- rutile TiO2, fluorine incorporated on the oxygen sublattice (FO), charge 0, spin 1/2, about Cs symmetry, nucleus: Ti with 6 O at 1.88 to 2.01 Å, 2.84 Å from the atom with the most spin: DD-PBE0 on HSE06 geometries (remark: hardly checked against measurements for such a metal; much of the isotropic part may be the PAW potential's error; the orbital term is left out, and may be large) isotropic hyperfine parameter a for ⁴⁷Ti 4.58 MHz